{"formula": "hydroxylated (1̄11) surface of monoclinic ZrO₂ with 4.5 bridging OH groups per nm²", "case": "surface Zr atom (bonded to 6 O, and to O of the adsorbate; 1.6 Å below the adsorbate-free surface's top heavy atom) beside intact adsorbed CF3COOH, areal coverage of 0.75 per square nanometer", "xc": "r2SCAN ΔSCF on r2SCAN+rVV10 geometries", "remark": "its lab check passed, but had no case like this; at best metastable, as a reacted form is lower; a bond of the surface opens; less sure for a transition metal in a compound", "ΔEB(Zr 3d5/2) relative to the substrate line [eV]": 0.21, "initial-state contribution to the Zr 3d5/2 core-level shift relative to the substrate peak [eV]": 0.13, "final-state contribution to the Zr 3d5/2 core-level shift relative to the substrate peak [eV]": 0.08}